DFT results

1T-vanadium disulfide in P-3m1, +1.2% uniaxial strain along [11-20] by DFT-LDA -> electronic DOS in a window of about ±0.2 eV centered on the Fermi energy 0.675 states/eV per atom, ⟨vF⟩ 3.461 10⁵ m/s, maximum atom-resolved spin moment 0.000 μB
ZrIn3 in I4/mmm by r2SCAN+D3(BJ)-ATM -> electronic DOS in a window of about ±0.2 eV centered on the Fermi energy 0.327 states/eV per atom, ⟨vF⟩ 6.893 10⁵ m/s
GaAuBi2 in R3m, at 6 GPa by r2SCAN-L -> electronic DOS in a window of about ±0.2 eV centered on the Fermi energy 0.406 states/eV per atom, ⟨vF⟩ 7.075 10⁵ m/s
Ti4C3Si in Pmm2 by HSE06 hybrid DFT -> electronic DOS in a window of about ±0.2 eV centered on the Fermi energy 0.193 states/eV per atom
TiPtS3Se in P3m1, +1.6% biaxial strain in the (0001) plane by rVV10 -> electronic DOS in a window of about ±0.2 eV centered on the Fermi energy 0.347 states/eV per atom, strain energy Es 4.898 meV/atom, mean in-plane stress (negative in compression) 2.363 GPa
Nb2Mo4RuPt in Pmmm by r2SCAN meta-GGA -> electronic DOS in a window of about ±0.2 eV centered on the Fermi energy 0.991 states/eV per atom
PtNiCu2 in I-4m2 by r2SCAN meta-GGA -> electronic DOS in a window of about ±0.2 eV centered on the Fermi energy 1.049 states/eV per atom, Drude plasma energy ħω_p averaged over directions 3.947 eV, bare in-plane plasma frequency ωp,ab 4.123 eV, free-carrier plasma energy in the c direction 3.570 eV, bulk resistivity × MFP, directional mean 13.19 10⁻¹⁶ Ω m², basal-plane resistivity scaling figure of merit (ρ0λ) 13.05 10⁻¹⁶ Ω m²
YPt4CuGa2 in P4/mmm by r2SCAN meta-GGA -> electronic DOS in a window of about ±0.2 eV centered on the Fermi energy 0.375 states/eV per atom
Ir4PdPt3 in I4/mmm, on the lattice of Co4PdPt3 by GGA-PBEsol -> electronic DOS in a window of about ±0.2 eV centered on the Fermi energy 1.108 states/eV per atom
Pt2SSe3 in Cm, at 4 GPa by rSCAN -> electronic DOS in a window of about ±0.2 eV centered on the Fermi energy 0.182 states/eV per atom
tungsten diboride in R-3m by r2SCAN-L -> electronic DOS in a window of about ±0.2 eV centered on the Fermi energy 0.309 states/eV per atom
TiTeH2 in R-3m by r2SCAN+rVV10 -> electronic DOS in a window of about ±0.2 eV centered on the Fermi energy 0.179 states/eV per atom
Li3Zn in I4/mmm, on the lattice of Pd3Zn by WC -> electronic DOS in a window of about ±0.2 eV centered on the Fermi energy 0.367 states/eV per atom, ⟨vF⟩ 8.509 10⁵ m/s
Zr6CSb in R-3 by r2SCAN+rVV10 -> electronic DOS in a window of about ±0.2 eV centered on the Fermi energy 0.528 states/eV per atom
AlLaZnIn2 in I-4m2, on the lattice of MgLaZnIn2 by GGA-PBEsol -> electronic DOS in a window of about ±0.2 eV centered on the Fermi energy 0.477 states/eV per atom, Drude plasma energy ħω_p averaged over directions 3.762 eV, bare in-plane plasma frequency ωp,ab 3.675 eV, free-carrier plasma energy in the c direction 3.929 eV, bulk resistivity × MFP, directional mean 19.70 10⁻¹⁶ Ω m², basal-plane resistivity scaling figure of merit (ρ0λ) 21.51 10⁻¹⁶ Ω m²
CoIn2 in I4/mcm by N12 (remark: doubtful) -> electronic DOS in a window of about ±0.2 eV centered on the Fermi energy 0.741 states/eV per atom
TaIr5 in Cmmm, +0.75% biaxial strain in the (001) plane by r2SCAN meta-GGA -> electronic DOS in a window of about ±0.2 eV centered on the Fermi energy 0.568 states/eV per atom, strain energy Es 3.330 meV/atom, mean in-plane stress (negative in compression) 4.618 GPa
Zr5Mo in C2/m, +2.4% biaxial strain in the (001) plane by SG4 -> electronic DOS in a window of about ±0.2 eV centered on the Fermi energy 1.410 states/eV per atom
Ti2As in P-62m by LAK (remark: doubtful: the average over energy may be far from the value at the Fermi level itself, and can even change the other way) -> electronic DOS in a window of about ±0.2 eV centered on the Fermi energy 1.142 states/eV per atom
HfTaWMo in Pmmm by GGA-PBEsol -> electronic DOS in a window of about ±0.2 eV centered on the Fermi energy 1.181 states/eV per atom, ⟨vF⟩ 5.233 10⁵ m/s, shear modulus (VRH average) 58.10 GPa, Young's modulus E in the Hill approximation 159.8 GPa, Drude plasma energy ħω_p averaged over directions 8.245 eV, bulk resistivity × MFP, directional mean 4.782 10⁻¹⁶ Ω m²
AuAg2Sn in P3m1 by HSE06 hybrid DFT -> electronic DOS in a window of about ±0.2 eV centered on the Fermi energy 0.295 states/eV per atom, ⟨vF⟩ 10.62 10⁵ m/s
TiCo2Pt in P4/mmm, -2.25% biaxial strain in the (001) plane by PBEsol+SOC -> electronic DOS in a window of about ±0.2 eV centered on the Fermi energy 0.869 states/eV per atom, maximum atom-resolved spin moment 1.089 μB, maximum absolute m_orb over all atomic sites 0.066 μB
Sc2PSb in P4/mmm by GGA-PBEsol -> electronic DOS in a window of about ±0.2 eV centered on the Fermi energy 0.139 states/eV per atom
TaGaAl2 in I4/mmm by r2SCAN meta-GGA -> electronic DOS in a window of about ±0.2 eV centered on the Fermi energy 0.121 states/eV per atom, Drude plasma energy ħω_p averaged over directions 2.260 eV, bare in-plane plasma frequency ωp,ab 2.413 eV, free-carrier plasma energy in the c direction 1.919 eV, bulk resistivity × MFP, directional mean 57.96 10⁻¹⁶ Ω m², basal-plane resistivity scaling figure of merit (ρ0λ) 55.41 10⁻¹⁶ Ω m²